Calculated properties

r2SCAN meta-GGA run on Ga2In2As3Sb [P3m1] finished: lowest Γ-point phonon frequency excluding acoustic modes (imaginary reported as negative) = 30.73 cm⁻¹
DFT (PBEsol) run on MnBa2TeO6 [Fm-3m], +1.5% biaxial strain in (001), no Poisson relaxation (remark: not the ground state) finished: lowest Γ-point phonon frequency excluding acoustic modes (imaginary reported as negative) = 91.49 cm⁻¹
DFT (PBEsol) run on ZrSc2Mg [P4mm] finished: lowest Γ-point phonon frequency excluding acoustic modes (imaginary reported as negative) = 115.5 cm⁻¹, phonon resistivity ρph perpendicular to c at T = 300 K = 47.39 μΩ·cm, phonon contribution to the c-axis resistivity at 300 K = 103.1 μΩ·cm, λe-ph = 0.329, electron MFP at 300 K = 3.537 nm
HSE06 hybrid DFT run on CdGaZn2Li [I-4m2] (remark: doubtful: it relaxed to a cell whose proportions differ from the given one's by over 8%) finished: lowest Γ-point phonon frequency excluding acoustic modes (imaginary reported as negative) = 56.61 cm⁻¹
r2SCAN meta-GGA run on D1a Ni4W, uniaxial strain ∥ [110]: +2.4%, transverse dimensions constant finished: lowest Γ-point phonon frequency excluding acoustic modes (imaginary reported as negative) = 171.2 cm⁻¹
DFT (PBEsol) run on Al4NP3 [Amm2], at p = 12 GPa finished: lowest Γ-point phonon frequency excluding acoustic modes (imaginary reported as negative) = 49.21 cm⁻¹
r2SCAN meta-GGA run on AuAg3Se2 [R32], -2% [11-20] uniaxial strain finished: lowest Γ-point phonon frequency excluding acoustic modes (imaginary reported as negative) = 51.69 cm⁻¹
r2SCAN meta-GGA run on Pb3Sn2Se4Te [R3m], +2.25% shear strain between [0001] and [1-100] finished: lowest Γ-point phonon frequency excluding acoustic modes (imaginary reported as negative) = 25.75 cm⁻¹